First-principles data

We ran r2SCAN on Ba3Mg4Zn2Sb6 (space group P31m) (-0.8% uniaxial strain along [11-20]) and found that its theoretical bandgap is 0.90 eV. We ran LDA on orthorhombic ordered W0.375Mo0.625 (space group Imm2, no. 44) and found that its theoretical bandgap is 0.00 eV. We ran PBEsol on tetragonal Ba2SrHf3O9 (space group P4/mmm, no. 123) and found that its theoretical bandgap is 3.67 eV. When cubic PuRh3 (space group Pm-3m, no. 221) (biaxially strained by +3.6% in the (111) plane) is calculated with LDA, the theoretical bandgap is 0.00 eV. As measured, unstrained PuRh3 (AuCu3 type, Pm-3m) has a band gap of 0 eV (metallic, no gap). We ran vdW-DF-cx on tetragonal Cs3Ag2I (space group P4/mmm, no. 123) ([100] axis strained uniaxially by +3%) and found that its theoretical bandgap is 0.43 eV. When orthorhombic GeAsSe (space group Pnna, no. 52) ([100] axis strained uniaxially by +1.5%) is calculated with revTPSS, the theoretical bandgap is 1.61 eV. We ran PBEsol+DMFT on monoclinic GeCu2O4 (space group C2/c, no. 15) (under biaxial strain of -1.5% in the (110) plane, other dimensions fixed) and found that its theoretical bandgap is 3.41 eV. We ran HSE06 on trigonal Tl2LiTiCl6 (space group P-3m1, no. 164) (in the K2LiTiCl6 lattice) and found that its theoretical bandgap is 2.55 eV. When tetragonal Co2TaSi2 (space group I4/mmm, no. 139) (under biaxial strain of +2.4% in the (100) plane, other dimensions fixed) is calculated with PBEsol, the theoretical bandgap is 0.00 eV. When monoclinic V4Pd5Pt3 (space group C2, no. 5) is calculated with SOGGA, the theoretical bandgap is 0.00 eV. When cubic NiSi2 (space group Fm-3m, no. 225) (biaxially strained by -0.75% in the (001) plane) is calculated with rSCAN, the theoretical bandgap is 0.00 eV. When rhombohedral V2Cr3Fe (space group R-3m, no. 166) is calculated with optPBE-vdW, the theoretical bandgap is 0.00 eV. When cubic Ba2RuZnO6 (space group Fm-3m, no. 225) is calculated with HSE06 (remark: not the ground state; doubtful), the theoretical bandgap is 0.59 eV. When monoclinic Sn3TiS4Se4 (space group P2/m, no. 10) is calculated with HSE06+D3(BJ), the theoretical bandgap is 0.63 eV. When orthorhombic YAuSnS3 (space group Cmcm, no. 63) (biaxially strained by +0.75% in the (001) plane) is calculated with HSE06, the theoretical bandgap is 1.46 eV. We ran B1WC on tetragonal Cs2FeF5 (space group P4/mmm, no. 123) (in the Rb2FeF5 lattice) and found that its theoretical bandgap is 3.89 eV.